First-principles data

compound  symmetry  case  theory  remark  DOS near EF (about ±0.4 eV) [states/eV per atom]
Pt₆Pd₂Cu  P6̄m2, No. 187  Ir replacing Pt (next to 3 Pd and 9 Pt), 4.17% Ir doping  optB88-vdW  doubtful  1.350